Calculated properties

Task: estimate the PET-MAD-S 1.6 (machine-learned potential) result for hexagonal Mg$_{5}$Cd [P$\bar{6}$2m].
Answer: enthalpy of formation -0.04 eV atom⁻¹

Task: estimate the PBEsol result for trigonal InAl$_{2}$P$_{2}$As [P3m1].
Answer: computed lowest direct bandgap 1.604 eV

Q: What does HSE06@PBE give for a nanosheet of monoclinic Mo$_{2}$S$_{2}$SeTe [Cm] (1-layer) (remark: doubtful)?
A: The ionization energy is 5.02 eV.

Task: estimate the PBE result for the (11-20) surface of TaSiC2 [P63mc] (8.0 Å film) (remark: doubtful: it includes the strain energy of another functional's geometry).
Answer: specific surface energy 1.80 J/m^2